Calculated properties

Formula  System  Theory  Remark  Simultaneous adsorption energy of both reactant molecules (below zero when bound) [eV]  Reaction energy ΔEr (free reactants → free products) [eV]  ΔEr for the most favorable site identified (isolated reactants → isolated products) [eV]  Reaction energy ΔEr (free reactants to adsorbed products, desorption excluded) [eV]
α-quartz SiO2(10-10) at 7.6 vicinal silanol groups/nm²  etch step (*O)3Si(OH) + HF(g) + H2O(g) → (*O)2SiF(OH) + *OH + H2O(g) (HF breaking the Si-O back bond, with H2O as the proton's relay), 1.31 nm² surface cell  RPBE//r2SCAN+rVV10  not checked against measurements  -0.59  1.00  -0.11  0.97